Computed values

Task: estimate the GGA-PBEsol result for Bi2AsSeCl [I-4m2] (under 0.5 GPa).
Answer: near-Fermi-level density of states (DOS, window half-width ≈ 0.2 eV) 0.120 states/eV per atom